First-principles data

PET-MAD-S 1.6 (machine-learned potential) predicts that AgCuAl2S4 [I-42m] has a Voigt–Reuss–Hill shear modulus of 26.71 GPa, a polycrystalline Young's modulus (Hill) of 71.69 GPa, a c<sub>11</sub> of 96.26 GPa, a c<sub>12</sub> of 66.88 GPa, a c<sub>13</sub> of 63.03 GPa and a c<sub>33</sub> of 101.8 GPa.
MACE-MPA-0 (machine-learned potential) gives LaCoSnN [P4/nmm, tetragonal] a Voigt–Reuss–Hill shear modulus of 33.89 GPa, a polycrystalline Young's modulus (Hill) of 91.05 GPa, a c<sub>11</sub> of 123.6 GPa, a c<sub>12</sub> of 69.23 GPa, a c<sub>13</sub> of 89.71 GPa and a c<sub>33</sub> of 138.4 GPa.
PET-OMat-S (machine-learned potential) predicts that TaRu<sub>2</sub>Al<sub>2</sub>Ge [I4/mmm, tetragonal] has a Voigt–Reuss–Hill shear modulus of 84.80 GPa, a polycrystalline Young's modulus (Hill) of 220.6 GPa, a c<sub>11</sub> of 294.4 GPa, a c<sub>12</sub> of 148.3 GPa, a c<sub>13</sub> of 125.3 GPa and a c<sub>33</sub> of 279.1 GPa.
PET-OMat-S (machine-learned potential) gives TaVPt<sub>4</sub>Ni<sub>2</sub> [C222, orthorhombic] a Voigt–Reuss–Hill shear modulus of 92.09 GPa, a polycrystalline Young's modulus (Hill) of 244.6 GPa, a Poisson's ratio (Voigt–Reuss–Hill average) of 0.328, a longitudinal acoustic velocity (polycrystalline average) of 4.692 km/s, a v<sub>t</sub> (polycrystal) of 2.374 km/s and a θ<sub>D</sub> from elastic constants of 326.1 K.
MACE-MPA-0 (machine-learned potential) gives TaMo2 [Fd-3m] (on the lattice of TaV2) a Voigt–Reuss–Hill shear modulus of 98.15 GPa, a polycrystalline Young's modulus (Hill) of 276.5 GPa, a c<sub>11</sub> of 591.9 GPa, a c<sub>12</sub> of 459.4 GPa, a c<sub>44</sub> of 127.7 GPa and a Poisson's ratio (Voigt–Reuss–Hill average) of 0.408.
SevenNet-l3i5 (machine-learned potential) predicts that La4CuAg2Ga [R-3m] has a Voigt–Reuss–Hill shear modulus of 13.43 GPa, a polycrystalline Young's modulus (Hill) of 36.81 GPa, a c<sub>11</sub> of 66.86 GPa, a c<sub>12</sub> of 40.64 GPa, a c<sub>13</sub> of 35.44 GPa and a c<sub>33</sub> of 69.18 GPa.
PET-OMat-S (machine-learned potential) predicts that Fe<sub>7</sub>Ni [Pmmm, orthorhombic] has a Voigt–Reuss–Hill shear modulus of 71.24 GPa, a polycrystalline Young's modulus (Hill) of 182.9 GPa, a Poisson's ratio (Voigt–Reuss–Hill average) of 0.284, a longitudinal acoustic velocity (polycrystalline average) of 5.397 km/s, a v<sub>t</sub> (polycrystal) of 2.965 km/s and a θ<sub>D</sub> from elastic constants of 435.7 K.
SevenNet-0 (machine-learned potential) gives ε-Fe a Voigt–Reuss–Hill shear modulus of 69.59 GPa, a polycrystalline Young's modulus (Hill) of 183.9 GPa, a c<sub>11</sub> of 251.0 GPa, a c<sub>12</sub> of 163.6 GPa, a c<sub>13</sub> of 105.0 GPa and a c<sub>33</sub> of 298.1 GPa. Measurements on Fe (Im-3m) find a shear modulus of 80 GPa (99.9+% purity). Measurements on Fe (α, Im-3m) find a Young's modulus of 200 GPa.
DFT (PBEsol) predicts that TiMnIrGe [F-43m, cubic] has a Voigt–Reuss–Hill shear modulus of 107.8 GPa, a polycrystalline Young's modulus (Hill) of 282.0 GPa, a c<sub>11</sub> of 393.4 GPa, a c<sub>12</sub> of 169.0 GPa, a c<sub>44</sub> of 105.0 GPa and a Poisson's ratio (Voigt–Reuss–Hill average) of 0.307.
PET-OMat-S (machine-learned potential) predicts that Ir<sub>7</sub>Fe<sub>2</sub> [P-31m, trigonal] (remark: not the ground state) has a Voigt–Reuss–Hill shear modulus of 170.8 GPa, a polycrystalline Young's modulus (Hill) of 348.6 GPa, a c<sub>11</sub> of 367.6 GPa, a c<sub>12</sub> of -8.26 GPa, a c<sub>13</sub> of -13.94 GPa and a c<sub>33</sub> of 430.2 GPa.
SevenNet-0 (machine-learned potential) predicts that Ba<sub>2</sub>TiSnS<sub>6</sub> [P4mm, tetragonal] (remark: doubtful: it relaxed to a cell whose proportions differ from the given one's by over 8%) has a Voigt–Reuss–Hill shear modulus of 14.39 GPa, a polycrystalline Young's modulus (Hill) of 38.34 GPa, a c<sub>11</sub> of 77.92 GPa, a c<sub>12</sub> of 33.35 GPa, a c<sub>13</sub> of 24.86 GPa and a c<sub>33</sub> of 41.58 GPa.
DFT (r2SCAN) gives Sc<sub>2</sub>Co<sub>3</sub>Si [P6<sub>3</sub>/mmc, hexagonal] a Voigt–Reuss–Hill shear modulus of 87.22 GPa, a polycrystalline Young's modulus (Hill) of 223.1 GPa, a c<sub>11</sub> of 311.2 GPa, a c<sub>12</sub> of 85.31 GPa, a c<sub>13</sub> of 107.7 GPa and a c<sub>33</sub> of 290.2 GPa.
MACE-MPA-0 (machine-learned potential) predicts that KCaTa2O6 [Fm-3m] (on the lattice of KBaTa2O6) has a Voigt–Reuss–Hill shear modulus of 77.80 GPa, a polycrystalline Young's modulus (Hill) of 197.4 GPa, a c<sub>11</sub> of 290.7 GPa, a c<sub>12</sub> of 68.26 GPa, a c<sub>44</sub> of 61.04 GPa and a Poisson's ratio (Voigt–Reuss–Hill average) of 0.269.
SevenNet-0 (machine-learned potential) predicts that La<sub>2</sub>OsCuSi<sub>4</sub> [Amm2, orthorhombic] has a Voigt–Reuss–Hill shear modulus of 29.92 GPa, a polycrystalline Young's modulus (Hill) of 81.76 GPa, a Poisson's ratio (Voigt–Reuss–Hill average) of 0.366, a longitudinal acoustic velocity (polycrystalline average) of 4.492 km/s, a v<sub>t</sub> (polycrystal) of 2.062 km/s and a θ<sub>D</sub> from elastic constants of 259.2 K.
PET-OMat-S (machine-learned potential) gives Ta<sub>3</sub>Au [Cmmm, orthorhombic] (at 8 GPa) a Voigt–Reuss–Hill shear modulus of 64.94 GPa, a polycrystalline Young's modulus (Hill) of 177.6 GPa, a Poisson's ratio (Voigt–Reuss–Hill average) of 0.368, a longitudinal acoustic velocity (polycrystalline average) of 4.177 km/s, a v<sub>t</sub> (polycrystal) of 1.911 km/s and a θ<sub>D</sub> from elastic constants of 248.1 K.
MACE-MPA-0 (machine-learned potential) predicts that Ta<sub>3</sub>Ir<sub>4</sub>Al [P4/mmm, tetragonal] has a Voigt–Reuss–Hill shear modulus of 116.0 GPa, a polycrystalline Young's modulus (Hill) of 305.7 GPa, a c<sub>11</sub> of 480.0 GPa, a c<sub>12</sub> of 177.0 GPa, a c<sub>13</sub> of 194.2 GPa and a c<sub>33</sub> of 431.0 GPa.